DFT results

At the r2SCAN level, a neutral P vacancy (3-fold site) in Sc2Ni12P7 (space group P-6) (42-atom cell) shows a mean density of states in a window of roughly ±0.4 eV centred on E_F of 0.539 states/eV per atom.
At the PBEsol level, cubic CsRbNaYCl6 (space group F-43m) (remark: doubtful: the cell and its end members may not have kept one structure) shows an excess enthalpy over a mechanical mixture of Fm-3m Cs2NaYCl6 and Fm-3m Rb2NaYCl6 of 0.310 meV per atom.
At the PBEsol level, a (100)-oriented film of Ba2MgAsSb (slab thickness of about 10 Å, surface indexed in the ordered cell) shows a length of lattice vector a of 7.920 Å, a lattice parameter b of 18.11 Å, a ⟨d_NN⟩ of 2.914 Å and a thickness d from the bottommost to the topmost atom of 7.969 Å.
At the r2SCAN level, Ni4Cu3 (space group I4/mmm) shows a magnetic moment of 0.34 μB/atom.
According to optB88-vdW, a Ge-on-As substitution in tetragonal Ba2Ca2As2O (space group I4/mmm) (on 1 of 10 sublattice sites) (remark: doubtful: it includes the strain energy of another functional's geometry) has a substitution energy of 2.27 eV.
According to r2SCAN+rVV10, a sheet of Al2Se3 (space group P3m1) (2 layers) (remark: doubtful: the smearing may have much effect on the result) has an electron affinity of 6.80 eV.
At the EAM (force field) level, PtPd6Au2 (space group C2/m) shows a shear modulus (VRH average) of 45.14 GPa, an aggregate Young's modulus Y (VRH) of 125.0 GPa, a Poisson's ratio (Voigt–Reuss–Hill average) of 0.385, a polycrystalline P-wave velocity of 4.024 km/s, a transverse wave speed c_T in a polycrystalline solid of 1.740 km/s and a Debye temperature from elastic constants of 236.3 K.
At the HSE06 level, the (110) surface of ScAgZn2 (space group F-43m) (9.0 Å film) shows a theoretical bandgap of 0.00 eV.
According to SevenNet-0 (machine-learned potential), the orthorhombic CsHg2GaSe4(100) surface (space group I222) (13.3 Å thick film) has a specific surface energy of 0.23 J m-2.
According to SevenNet-l3i5+D3(BJ) (machine-learned potential), AlGaN2 (space group Cm) has an atomic volume of 10.9 Å3/atom.
At the HSE06 level, the monoclinic KCNSe(010) surface (space group P2_1/c) (11.2 Å thick film) shows a theoretical smallest direct gap of 4.591 eV.
According to r2SCAN+SOC, the (110) surface of Cd2SSe (space group I41/amd) (5.9 Å film) has a mean density of states in a window of roughly ±0.2 eV centred on E_F of 0.255 states/eV per atom.